{"formula": "Ta3ZrC4", "sg": "Pm-3m, cubic", "xc": "r2SCAN meta-GGA", "volume per atom [Å3/atom]": 11.5}
{"formula": "cubic TlBr (110) with a zircon-type TaBO4 (100) overlayer", "xc": "r²SCAN+rVV10 with HSE06 band edges", "valence band lineup (TaBO4 measured from TlBr) [eV]": -2.18, "conduction band lineup (TaBO4 measured from TlBr) [eV]": 1.27}
{"formula": "face-centered cubic Rh (111) contact on rhombohedral KNdTe2 (10-14), lattice match 3", "xc": "r²SCAN+rVV10 with HSE06 band edges", "remark": "this method failed a lab check: a barrier's change between two metals on one substrate; 4f levels left out", "electron barrier height [eV]": 0.561, "hole barrier height [eV]": 1.03}
{"formula": "Pm-3m NbRh3(111) on Pbcn W2C(010)", "xc": "r²SCAN+rVV10", "ideal work of separation [J/m^2]": 5.22, "shortest distance across the interface [Å]": 2.06, "work function of NbRh3 minus that of W2C [eV]": 0.477}